First-principles data

Mg2Cd3S2Te3 (R3m); MACE-MPA-0 (machine-learned potential); formation energy per atom: -0.71 eV/atom
HfAgBaNaS4 (P-421m); HSE06 hybrid DFT; formation energy per atom: -1.47 eV/atom
InRu4Nb3 (R-3m); MACE-MPA-0 (machine-learned potential); formation energy per atom: -0.24 eV/atom
Pt2Ni3Sn4 (P3m1); DFT-LDA; formation energy per atom: -0.42 eV/atom